{"compound": "Mg2Al2S2Se3", "space_group": "P-3m1, #164", "method": "PET-OMat-S+D3(BJ) (machine-learned potential)", "Hill-averaged shear modulus GH [GPa]": 22.95, "Hill-averaged Young's modulus [GPa]": 58.02, "elastic stiffness constant C11 [GPa]": 101.5, "elastic stiffness constant C12 [GPa]": 33.12, "elastic stiffness constant C13 [GPa]": 15.56, "elastic stiffness constant C33 [GPa]": 57.56}
{"compound": "CdZnTe2", "space_group": "I-42d, #122", "method": "r2SCAN", "Hill-averaged shear modulus GH [GPa]": 19.35, "Hill-averaged Young's modulus [GPa]": 50.80, "elastic stiffness constant C11 [GPa]": 62.11, "elastic stiffness constant C12 [GPa]": 37.26, "elastic stiffness constant C13 [GPa]": 36.96, "elastic stiffness constant C33 [GPa]": 59.91}
{"compound": "dicalcium nitride hydride (Ca2NH)", "space_group": "Fd-3m, #227", "method": "PET-OMAD-S (machine-learned potential)", "Hill-averaged shear modulus GH [GPa]": 28.10, "Hill-averaged Young's modulus [GPa]": 72.37, "elastic stiffness constant C11 [GPa]": 73.02, "elastic stiffness constant C12 [GPa]": 48.68, "elastic stiffness constant C44 [GPa]": 48.67, "Poisson's ratio (Voigt–Reuss–Hill average)": 0.288}
{"compound": "Li4AgCu", "space_group": "Amm2", "method": "PET-MAD-S 1.6 (machine-learned potential)", "Hill-averaged shear modulus GH [GPa]": 12.03, "Hill-averaged Young's modulus [GPa]": 32.22, "Γ-point frequency of the computational cell's topmost phonon branch [1/cm]": 430.7, "Poisson's ratio (Voigt–Reuss–Hill average)": 0.340, "longitudinal sound speed in the polycrystalline material [km s⁻¹]": 3.664, "shear sound speed (polycrystalline) [km s⁻¹]": 1.806}
{"compound": "MnZrS3", "space_group": "P21/m, #11", "method": "MACE-MPA-0 (machine-learned potential)", "Hill-averaged shear modulus GH [GPa]": 34.81, "Hill-averaged Young's modulus [GPa]": 91.52, "Poisson's ratio (Voigt–Reuss–Hill average)": 0.315, "longitudinal sound speed in the polycrystalline material [km s⁻¹]": 5.479, "shear sound speed (polycrystalline) [km s⁻¹]": 2.849, "Debye temperature derived from elastic moduli [K]": 357.2}
{"compound": "Ta5Fe", "space_group": "P4/mmm, #123", "method": "EAM (force field)", "Hill-averaged shear modulus GH [GPa]": 59.64, "Hill-averaged Young's modulus [GPa]": 160.5, "elastic stiffness constant C11 [GPa]": 207.6, "elastic stiffness constant C12 [GPa]": 152.9, "elastic stiffness constant C13 [GPa]": 145.2, "elastic stiffness constant C33 [GPa]": 263.1}
{"compound": "chalcopyrite magnesium silicon arsenide", "space_group": "I-42d, #122", "method": "HSE06", "Hill-averaged shear modulus GH [GPa]": 32.58, "Hill-averaged Young's modulus [GPa]": 84.07, "elastic stiffness constant C11 [GPa]": 107.6, "elastic stiffness constant C12 [GPa]": 46.84, "elastic stiffness constant C13 [GPa]": 54.86, "elastic stiffness constant C33 [GPa]": 77.94}
{"compound": "Au7Ag2", "space_group": "P-31m, #162", "method": "SevenNet-l3i5 (machine-learned potential)", "Hill-averaged shear modulus GH [GPa]": 14.18, "Hill-averaged Young's modulus [GPa]": 40.97, "elastic stiffness constant C11 [GPa]": 156.3, "elastic stiffness constant C12 [GPa]": 120.6, "elastic stiffness constant C13 [GPa]": 108.7, "elastic stiffness constant C33 [GPa]": 136.4}
{"compound": "La6Mn2InGaS14", "space_group": "P3, #143", "method": "MACE-MPA-0 (machine-learned potential)", "remark": "not the ground state", "Hill-averaged shear modulus GH [GPa]": 23.81, "Hill-averaged Young's modulus [GPa]": 61.09, "Γ-point frequency of the computational cell's topmost phonon branch [1/cm]": 338.0, "ΔH_mix relative to La3MnGaS7 (P63) and La3MnInS7 (P63) [meV atom⁻¹]": 1.459, "Poisson's ratio (Voigt–Reuss–Hill average)": 0.283, "longitudinal sound speed in the polycrystalline material [km s⁻¹]": 4.135}
{"compound": "Cu2PS4", "space_group": "I-42m", "method": "MACE-MPA-0 (machine-learned potential)", "Hill-averaged shear modulus GH [GPa]": 18.19, "Hill-averaged Young's modulus [GPa]": 47.02, "elastic stiffness constant C11 [GPa]": 53.31, "elastic stiffness constant C12 [GPa]": 21.33, "elastic stiffness constant C13 [GPa]": 34.95, "elastic stiffness constant C33 [GPa]": 57.02}
{"compound": "RbCaVCl6", "space_group": "P312", "method": "PET-OMat-S (machine-learned potential)", "Hill-averaged shear modulus GH [GPa]": 5.79, "Hill-averaged Young's modulus [GPa]": 15.33, "elastic stiffness constant C11 [GPa]": 29.48, "elastic stiffness constant C12 [GPa]": 16.44, "elastic stiffness constant C13 [GPa]": 8.99, "elastic stiffness constant C33 [GPa]": 14.53}
{"compound": "LuSeH", "space_group": "P-6m2", "method": "r2SCAN", "Hill-averaged shear modulus GH [GPa]": 71.66, "Hill-averaged Young's modulus [GPa]": 170.4, "elastic stiffness constant C11 [GPa]": 186.4, "elastic stiffness constant C12 [GPa]": 52.06, "elastic stiffness constant C13 [GPa]": 35.90, "elastic stiffness constant C33 [GPa]": 201.4}
{"compound": "HfZrTi4N6", "space_group": "Cm, #8", "method": "MACE-MPA-0 (machine-learned potential)", "Hill-averaged shear modulus GH [GPa]": 130.5, "Hill-averaged Young's modulus [GPa]": 332.2, "Γ-point frequency of the computational cell's topmost phonon branch [1/cm]": 558.3, "ΔH_mix relative to HfTi2N3 (C2/m) and ZrTi2N3 (C2/m) [meV atom⁻¹]": 1.138, "Poisson's ratio (Voigt–Reuss–Hill average)": 0.273, "longitudinal sound speed in the polycrystalline material [km s⁻¹]": 7.620}
{"compound": "Ba3Au3In6Si2Ge", "space_group": "Fmm2, #42", "method": "PET-OMat-S (machine-learned potential)", "Hill-averaged shear modulus GH [GPa]": 24.75, "Hill-averaged Young's modulus [GPa]": 63.61, "Γ-point frequency of the computational cell's topmost phonon branch [1/cm]": 266.4, "ΔH_mix relative to BaAuIn2Ge (I4mm) and BaAuIn2Si (I4mm) [meV atom⁻¹]": 0.414, "Poisson's ratio (Voigt–Reuss–Hill average)": 0.285, "longitudinal sound speed in the polycrystalline material [km s⁻¹]": 3.273}
{"compound": "CsKRb2Ca4As4", "space_group": "I4mm", "method": "PET-OMAD-S (machine-learned potential)", "Hill-averaged shear modulus GH [GPa]": 10.47, "Hill-averaged Young's modulus [GPa]": 27.11, "Γ-point frequency of the computational cell's topmost phonon branch [1/cm]": 246.1, "ΔH_mix relative to CsRbCa2As2 (P4mm) and KRbCa2As2 (P4mm) [meV atom⁻¹]": 0.661, "Poisson's ratio (Voigt–Reuss–Hill average)": 0.294, "longitudinal sound speed in the polycrystalline material [km s⁻¹]": 3.322}
{"compound": "NiCu6", "space_group": "C2/m, #12", "method": "MACE-MPA-0 (machine-learned potential)", "Hill-averaged shear modulus GH [GPa]": 51.55, "Hill-averaged Young's modulus [GPa]": 137.5, "Poisson's ratio (Voigt–Reuss–Hill average)": 0.334, "longitudinal sound speed in the polycrystalline material [km s⁻¹]": 4.844, "shear sound speed (polycrystalline) [km s⁻¹]": 2.419, "Debye temperature derived from elastic moduli [K]": 354.4}